Calculated properties

formula & theory & volume [Å³ per atom] \\
\hline
D011 NiAl$_{3}$ & DFT (r2SCAN) & 14 \\